Task: estimate the r²SCAN result for one hydrogen atom at an oxygen vacancy site in amorphous InGaZnO4 with a low density of 4.75 g/cm³ (0 charge state, H–In and H–Zn bond lengths 1.84 and 1.85 Å, shortest H···O distance 2.60 Å) (remark: a learned potential made the glass).
Answer: QTAIM charge of H -0.44 e